Crystal	Symmetry	System	Functional	Remark	Result
perovskite SrZrO3 with 1 In for Zr and 1 Ta for Zr in 8 formula units	-	lowest arrangement found, stress-free, space group P-1	PBEsol	not checked against measurements	lowest zone-centre optical mode frequency (40-atom cell, LO–TO splitting neglected) 66 1/cm; frequency of the highest zone-center optical mode (40 atoms per cell, no LO/TO splitting) 789 1/cm
bixbyite indium oxide	-	Al–Zn complex (Al_In–Zn_In), charge 0, spin 1/2, on the In site with 6 O at a mean 2.18 Å and the In site with 6 O at a mean 2.19 Å, about C1 symmetry, nucleus: In with 6 O at 2.13 to 2.35 Å, 2.35 Å from the atom with the most spin	DD-PBE0 on HSE06 geometries	a lower, rearranged state exists; the isotropic part lacks core polarization	isotropic hyperfine coupling constant a_iso for ¹¹⁵In -38.9 MHz; ¹¹⁵In dipolar hyperfine coupling T (A∥ = A_iso + 2T) -2.12 MHz
CdTe	F-43m	in shear on (111) along [-1-12], other stresses relaxed	r2SCAN	-	min. phonon freq. (21% shear strain, small-supercell q-points, excl. Γ acoustic modes, imaginary if < 0) 0.75 THz; min. phonon freq. (24.5% shear strain, small-supercell q-points, excl. Γ acoustic modes, imaginary if < 0) 0.68 THz
clean (111) surface of copper	-	C atom (bonded to 3 H and C) of intact adsorbed C2H5, adsorbate coverage of 1.14 per nm²	r2SCAN ΔSCF on r2SCAN+rVV10 geometries	-	EB(C 1s) (EF = 0, calibrated to one experimental line) 284.38 eV
Nb_6 supported on bare W2N(001) with the tetragonal β-Mo2N structure	-	lowest-lying isomer found, unreacted with the support	r2SCAN+rVV10	this method missed its lab check; a larger cell may hold a lower, longer shape; rests on an intact structure that is metastable against reacting with the surface; the program warned about an electronic state; the slab's magnetism may be an artefact; the surface is metastable, as it has a lower form	adatom detachment energy (one atom, final state an isolated adatom) 0.87 eV
gaseous GaCl(OH)	-	name: chloro(hydroxo)gallium	G0W0@ωB97X-D3(BJ)//ωB97X-D3(BJ)	not checked against measurements	ionization energy of occupied level 1, counted from the highest, degenerate levels grouped 9.1 eV; ionization energy of occupied level 2, counted from the highest, degenerate levels grouped 11.8 eV; ionization energy of occupied level 3, counted from the highest, degenerate levels grouped 11.9 eV; ionization energy of occupied level 4, counted from the highest, degenerate levels grouped 12.4 eV; ionization energy of occupied level 5, counted from the highest, degenerate levels grouped 13.2 eV; ionization energy of occupied level 6, counted from the highest, degenerate levels grouped 13.8 eV
hexagonal hafnium diboride	P6/mmm	vacancy-assisted Sn migration, at a Hf lattice site with a paired Hf vacancy, rich limits bounded by the pure elements or by spontaneously forming vacancies, no competing compounds included	optB86b-vdW on r2SCAN geometries	the same calculation in r2SCAN missed its lab check; may not be converged with the cell's size; an upper bound; diffusion in real samples may be far faster	Ea for diffusion, equilibrium cv, Hf-rich 9.75 eV; Ea for diffusion, equilibrium cv, B-rich 6.63 eV
gas-phase ligand exchange Ru(acac)2(CO)2 + Al(CH3)3 → Ru(acac)(CH3)(CO)2 + Al(acac)(CH3)2	-	acac: acetylacetonate	PBE0-D3(BJ)//ωB97X-D3(BJ)	not checked against measurements	ΔH_rxn at 298 K -146.9 kJ/mol